First-principles data

With LDA, we obtain for monoclinic GaSCl (P2<sub>1</sub>/m, monoclinic) a lowest optical-branch frequency at the BZ center (negative for an imaginary mode) of 63.87 cm^-1.